Calculated properties

Crystal, Symmetry, System, Theory, Remark, Result
BaCu2Bi2, "P4/nmm, No. 129", -, HSE06, -, compression modulus 52 GPa
Al4GeO8, "C2/m, No. 12", -2% uniaxial strain along [100], r²SCAN, without LO-TO splitting, highest phonon wavenumber at q = 0 (without LO–TO splitting) 909 cm^-1